First-principles data

the reaction Al(C2H5)Cl2* → Al(C2H5)Cl* + Cl* on Al-terminated NiAl(100) was studied in RPBE//rev-vdW-DF2 (remark: this method puts whole depositions too far uphill), where its reaction energy relative to isolated adsorbed species, without coadsorbate interactions equals -0.03 eV.

the reaction AlH2(acac)* → AlH(acac)* + H* on Al/Cu-terminated η2-CuAl(001) (axes b < c < a) (acac: acetylacetonate) was studied in RPBE//rev-vdW-DF2 (remark: this method puts whole depositions too far uphill), where its reaction energy relative to isolated adsorbed species, without coadsorbate interactions equals 0.01 eV.

The reaction P-O + HBr → P-Br + H-O of one molecule with one P-O bond in borophosphosilicate glass (Si28B6P4O75, B:P:Si = 3:2:14) (one representative bond, r = 1.56 Å, attacked atom P (neighbors O ×4), leaving atom O (neighbors P ×1, Si ×1, bond angle 138°)) was studied in r2SCAN+rVV10 (remark: this method missed its lab check on reaction energies; the glass is a bond-switching model), where its Δ_rE relative to the infinitely separated molecule and glass, negative if exoergic equals 0.68 eV.

Within rev-vdW-DF2//r2SCAN+rVV10, the etch step (*C)2SiF2 + HF(g) + H2O(g) → (*C)SiF3 + *CH + H2O(g) (HF breaking the Si-C back bond, with H2O as the proton's relay; once the site has reacted with 1 HF) on 4H-SiC(0001) with a single hydrogen atom chemisorbed on each first-layer Si atom (computational cell spanning 0.98 nm² in the surface plane) (remark: not checked against measurements; on the hexagonally stacked one of this polytype's two terraces) is found to have a ΔE_rxn (separated reactants → separated products, best site found) of -0.75 eV.

Within rev-vdW-DF2, Ir–CH2CH bond cleavage in adsorbed Ir(CH2CH), giving Ir* + CH2CH*, on Ir(100) (remark: this method puts whole depositions too far uphill) is found to have a reaction energy relative to isolated adsorbed species, without coadsorbate interactions of -0.22 eV.

The reaction BH3(g) → BH2* + H* (dissociative adsorption) at two top atoms that face each other across a trough (bare Si and bare Si) on otherwise hydrogen-terminated Si(110) surface (cell cross-section 1.25 nm² parallel to the surface) was studied in rev-vdW-DF2//r2SCAN+rVV10 (remark: not checked against measurements), where its energy change on going from the separated reactants to the product equals -2.23 eV.

the reaction SiHI3* → SiHI2* + I* on Si/Ti-terminated C54-TiSi2(131) (axes a < b < c) was studied in rev-vdW-DF2 (remark: not checked against measurements), where its reaction energy relative to isolated adsorbed species, without coadsorbate interactions equals -1.02 eV.

Within rev-vdW-DF2//r2SCAN+rVV10, the etch step *Zn + *OH + HCl(g) + H2O(g) → *Zn-Cl + H2O(g) + H2O(g) (HCl turning OH into H2O, with H2O as the proton's relay) on wurtzite-phase ZnO(0001) with a bridging OH density of 5.6 nm⁻² (computational cell spanning 1.08 nm² in the surface plane) (remark: not checked against measurements; other bonds change too; the polar slab has an unscreened field) is found to have a ΔE_rxn from isolated reactants to adsorbed products (before desorption) of -3.24 eV.